Relaxed structures from a DFT study of Nb on Al's site in InAl7N8 (Cm)

They can include metastable forms and reference structures, such as a clean host or a free molecule. Learned potentials proposed many of the starting structures, and made any amorphous part.

A periodic cell (Al27In4N32Nb, charge -1, net moment 3 μB), relaxed in DD-RSH-CAM with forces of up to 0.23 eV/Å left:
64
Lattice="-5.0701 6.3149 5.4776 5.0701 6.3149 -5.4776 -5.1002 6.3149 -5.4806" pbc="T T T"
Al -0.025 11.05 -8.215
N -0.73 9.48 -7.465
Al -2.618 9.522 -7.359
Al -2.521 12.639 -7.294
N -0.607 12.615 -7.273
Al -2.624 15.779 -7.298
N -3.207 9.685 -5.568
Al -0.049 6.284 -5.452
In -5.056 6.403 -5.451
In -0.058 9.471 -5.489
N 2.052 9.485 -5.498
In -5.082 12.618 -5.474
N -2.98 12.669 -5.464
Al -0.025 12.628 -5.428
Al -5.112 15.802 -5.435
N -3.165 15.751 -5.442
Nb -2.782 7.9 -4.572
N -0.545 7.751 -4.46
Al 2.417 7.899 -4.515
N -5.766 10.941 -4.467
Al -2.533 11.113 -4.532
N -0.666 11.169 -4.454
Al -2.532 14.21 -4.516
N -5.745 14.322 -4.476
N -5.733 17.289 -4.483
N -5.925 8.05 -4.407
N -3.178 4.728 -2.721
Al -0.016 4.753 -2.72
N 1.901 4.788 -2.744
Al -5.139 7.912 -2.715
Al -0.024 7.867 -2.708
N 1.875 7.872 -2.669
Al -5.095 11.018 -2.736
N -3.174 11.025 -2.718
Al -0.016 11.068 -2.712
Al -5.094 14.229 -2.736
N -3.181 14.224 -2.716
N -3.23 7.922 -2.508
N -0.723 6.304 -1.941
N -5.808 9.489 -1.933
Al -7.557 12.579 -1.895
N -5.641 12.625 -1.855
N -0.709 12.623 -1.939
Al -2.513 3.157 -1.825
N -0.601 3.155 -1.825
Al -2.605 6.305 -1.777
Al -2.482 9.484 -1.776
N -0.575 9.476 -1.803
Al -2.598 12.629 -1.822
N -7.96 12.429 -0.118
Al -0.047 3.133 0.041
In -5.044 9.455 -0.004
N -2.944 9.489 0.047
N -3.161 12.611 0.005
N -3.147 6.303 0.061
Al -2.541 4.705 0.946
Al -7.585 10.984 0.946
Al -2.513 11.079 0.947
N -5.722 7.78 1.024
Al -2.519 7.897 0.959
N -5.716 11.124 1.021
N -3.178 4.719 2.732
Al -5.083 7.87 2.777
N -3.156 7.876 2.769

A periodic cell (Al27In4N32Nb, charge -1, net moment 3 μB), relaxed in HSE06 with forces of up to 0.15 eV/Å left:
64
Lattice="-5.0701 6.3149 5.4776 5.0701 6.3149 -5.4776 -5.1002 6.3149 -5.4806" pbc="T T T"
Al -0.038 11.036 -8.199
Al -2.648 9.508 -7.37
N -0.745 9.472 -7.436
Al -2.538 12.611 -7.276
N -0.634 12.6 -7.275
Al -2.641 15.791 -7.283
N -3.301 9.675 -5.63
N 1.953 6.318 -5.464
In -0.025 9.47 -5.473
N 2.104 9.464 -5.481
In -5.072 12.622 -5.475
N -2.977 12.629 -5.442
Al -0.041 12.629 -5.433
Al -5.113 15.79 -5.423
N -3.169 15.755 -5.432
N -0.501 7.722 -4.48
Al 2.534 7.892 -4.512
N -5.716 8.013 -4.461
N -5.785 10.953 -4.467
Al -2.546 10.998 -4.495
N -0.655 11.17 -4.464
Al -2.542 14.198 -4.52
N -5.754 14.31 -4.47
N -5.74 17.274 -4.464
Nb -2.586 8.062 -4.409
N 1.886 4.786 -2.763
N -3.193 4.717 -2.711
Al -0.028 4.762 -2.744
Al -5.163 7.898 -2.667
Al 0 7.877 -2.713
N 1.922 7.868 -2.686
Al -5.116 11.033 -2.73
N -3.221 11.08 -2.685
Al -0.019 11.067 -2.72
Al -5.111 14.226 -2.726
N -3.195 14.229 -2.715
N -3.309 7.877 -2.429
N -0.713 12.638 -1.957
N -0.622 3.161 -1.855
N -0.728 6.313 -1.945
N -5.833 9.488 -1.944
Al -2.481 9.478 -1.875
Al -7.586 12.608 -1.86
Al -2.524 3.154 -1.839
Al -2.624 6.284 -1.76
N -0.54 9.477 -1.786
N -5.666 12.631 -1.837
Al -2.601 12.642 -1.828
N -8.04 12.49 -0.09
Al -0.077 3.195 -0.007
In -5.029 9.46 -0.024
N -2.932 9.495 0.007
In -10.115 12.635 -0.013
Al -5.074 12.588 0.007
N -3.162 6.287 0.071
Al -2.531 7.899 0.935
Al -7.611 11.024 0.938
Al -2.514 11.066 0.934
Al -2.552 4.717 0.966
N -5.73 7.794 1.003
N -5.729 11.133 0.992
N -3.183 4.73 2.748
Al -5.089 7.879 2.747
N -3.173 7.877 2.742

A periodic cell (Al27In4N32Nb, charge -1, net moment 1 μB), relaxed in DD-RSH-CAM:
64
Lattice="-5.0701 6.3149 5.4776 5.0701 6.3149 -5.4776 -5.1002 6.3149 -5.4806" pbc="T T T"
Al -0.037 11.036 -8.194
Al -2.641 9.514 -7.36
N -0.74 9.473 -7.429
Al -2.535 12.616 -7.281
N -0.633 12.605 -7.275
Al -2.645 15.791 -7.288
N -3.31 9.69 -5.613
N 1.95 6.314 -5.464
N 2.098 9.463 -5.48
In -5.072 12.624 -5.471
In -0.045 9.446 -5.448
N -2.973 12.635 -5.447
Al -0.031 12.631 -5.435
N -3.165 15.749 -5.431
Al -5.108 15.788 -5.421
N -0.562 7.706 -4.476
Al 2.542 7.891 -4.52
N -5.701 8.017 -4.465
N -5.794 10.957 -4.466
Al -2.524 11.02 -4.501
N -0.642 11.178 -4.468
Al -2.536 14.196 -4.519
N -5.75 14.314 -4.464
N -5.736 17.272 -4.46
Nb -2.728 8.039 -4.441
N 1.89 4.783 -2.756
N -3.19 4.726 -2.714
Al -0.025 4.761 -2.74
Al -5.167 7.901 -2.662
Al -0.015 7.874 -2.731
N 1.919 7.87 -2.696
Al -5.114 11.03 -2.735
N -3.212 11.066 -2.695
Al -0.017 11.068 -2.723
Al -5.106 14.227 -2.723
N -3.19 14.231 -2.716
N -3.308 7.896 -2.435
N -0.711 12.637 -1.955
N -0.625 3.161 -1.853
N -0.723 6.313 -1.943
N -5.836 9.489 -1.946
Al -2.461 9.482 -1.858
Al -7.571 12.598 -1.868
Al -2.527 3.158 -1.835
Al -2.616 6.296 -1.763
N -0.534 9.478 -1.785
N -5.657 12.627 -1.845
Al -2.603 12.639 -1.826
N -8.005 12.464 -0.1
Al -0.09 3.21 -0.012
In -5.027 9.457 -0.027
N -2.928 9.497 0.012
In -10.099 12.624 -0.015
Al -5.095 12.591 0.015
N -3.153 6.3 0.067
Al -2.524 7.907 0.945
Al -7.591 11.008 0.938
Al -2.511 11.069 0.939
Al -2.558 4.719 0.959
N -5.725 7.79 1.003
N -5.718 11.123 0.999
N -3.183 4.731 2.742
Al -5.09 7.878 2.747
N -3.171 7.881 2.754

A periodic cell (Al27In4N32Nb, charge -1, net moment 3 μB), relaxed in DD-RSH-CAM with forces of up to 0.19 eV/Å left:
64
Lattice="-5.0701 6.3149 5.4776 5.0701 6.3149 -5.4776 -5.1002 6.3149 -5.4806" pbc="T T T"
Al -0.04 11.034 -8.197
Al -2.647 9.508 -7.361
N -0.742 9.471 -7.433
Al -2.532 12.615 -7.283
N -0.631 12.601 -7.276
Al -2.643 15.791 -7.286
N -3.297 9.673 -5.62
N 1.957 6.308 -5.464
In -0.018 9.472 -5.469
N 2.109 9.467 -5.479
In -5.074 12.623 -5.475
N -2.976 12.634 -5.45
Al -0.039 12.629 -5.433
Al -5.115 15.785 -5.425
N -3.168 15.753 -5.432
N -0.501 7.723 -4.48
Al 2.541 7.89 -4.522
N -5.708 8.017 -4.462
N -5.786 10.957 -4.465
Al -2.546 11.007 -4.499
N -0.657 11.174 -4.465
Al -2.541 14.196 -4.521
N -5.753 14.311 -4.466
N -5.738 17.265 -4.461
Nb -2.601 8.054 -4.416
N 1.886 4.783 -2.759
N -3.193 4.718 -2.712
Al -0.028 4.764 -2.742
Al -5.163 7.902 -2.665
Al 0.004 7.88 -2.716
N 1.926 7.871 -2.696
Al -5.119 11.032 -2.73
N -3.222 11.076 -2.687
Al -0.022 11.066 -2.723
Al -5.114 14.224 -2.723
N -3.197 14.232 -2.717
N -3.309 7.88 -2.435
N -0.727 6.318 -1.95
N -0.717 12.637 -1.963
N -0.618 3.161 -1.853
N -5.836 9.489 -1.945
Al -2.485 9.477 -1.866
Al -7.588 12.603 -1.857
Al -2.52 3.155 -1.837
Al -2.624 6.289 -1.762
N -0.545 9.477 -1.789
N -5.669 12.628 -1.835
Al -2.605 12.642 -1.831
N -8.044 12.483 -0.089
Al -0.074 3.203 -0.004
In -5.035 9.463 -0.024
N -2.936 9.492 0.015
In -10.126 12.628 -0.016
Al -5.073 12.589 0.009
N -3.157 6.295 0.07
Al -2.528 7.902 0.948
Al -7.606 11.02 0.936
Al -2.51 11.059 0.941
Al -2.55 4.721 0.962
N -5.731 7.792 1
N -5.726 11.137 0.995
N -3.185 4.729 2.743
Al -5.094 7.878 2.743
N -3.179 7.877 2.753
